{"compound": "SnNb₂SbO₇F", "space_group": "P2₁, monoclinic", "method": "HSE06 hybrid DFT", "calculated band gap [eV]": 3.58}